Calculated properties

W/o-Hf0.5Zr0.5O2/W stack in short circuit ((001)-oriented Pca2_1 film, (110)-oriented metal), 8 cation planes thick, ordered alloy, bcc W strained to fit the film, abrupt single-domain model, polarization counted from cubic fluorite, with 1/2 O removed and 1/2 N added for each outermost cation at its top interface by PBEsol on r²SCAN+rVV10 geometries (remark: not checked against measurements) → polarisation-induced change in mean electron barrier Δφn (both interfaces, up state minus down state) -0.39 eV, energy asymmetry between the polar states, E(Pup) − E(P_down) 0.05 J m-2
Mo/o-Hf0.5Zr0.5O2/Mo stack in short circuit ((001)-oriented Pca2_1 film, (110)-oriented metal), 8 cation planes thick, ordered alloy, bcc Mo strained to fit the film, abrupt single-domain model, polarization counted from cubic fluorite, with 1/2 O removed and 1/2 N added for each outermost cation at its top interface by r²SCAN+rVV10 (remark: not checked against measurements) → polarisation-induced change in mean electron barrier Δφn (both interfaces, up state minus down state) 0.01 eV, energy asymmetry between the polar states, E(Pup) − E(P_down) -0.11 J m-2, top-electrode voltage that equalises the energies of the two polarisation states (to first order) 0.11 V